DFT results

We ran HSE06 hybrid DFT on HfNbN (space group #65) and found that its ΔEf is -1.10 eV atom⁻¹.

We ran PET-OMat-S (machine-learned potential) on Mn₂SnS₄ (space group #65) and found that its ΔEf is -0.48 eV atom⁻¹.

We ran DFT-LDA on Si2C3 (space group I-4m2) (remark: doubtful: it includes the strain energy of another functional's geometry) and found that its ΔEf is 0.07 eV atom⁻¹.

We ran LAK on WTiSiGe₃ (space group #38) and found that its ΔEf is -0.01 eV atom⁻¹.

When ordered SnSe₀.₂Te₀.₈ (space group #166) is calculated with optB86b-vdW (remark: doubtful: it includes the strain energy of another functional's geometry), the ΔEf is -0.34 eV atom⁻¹.

When TaNb2Au6Ga3 (space group Cmmm) is calculated with HSE06 hybrid DFT, the ΔEf is -0.11 eV atom⁻¹.

We ran DFT (PBEsol) on La₄SnP (space group #123) and found that its ΔEf is -0.70 eV atom⁻¹.

We ran MS1 on B₄As₃P (space group #215) and found that its ΔEf is -0.21 eV atom⁻¹.

When Ag2AuCu2 (space group Cm) is calculated with r2SCAN meta-GGA, the ΔEf is 0.04 eV atom⁻¹.

We ran PET-MAD-S 1.6 (machine-learned potential) on Ag₂ZnSiSTe₃ (space group #8) and found that its ΔEf is -0.29 eV atom⁻¹.

When HfW₂N₃ (space group #155) is calculated with PET-MAD-S 1.6 (machine-learned potential), the ΔEf is -0.81 eV atom⁻¹.

We ran vdW-DF-C09 on LaRhAu2 (space group I4/mmm) and found that its ΔEf is -0.55 eV atom⁻¹.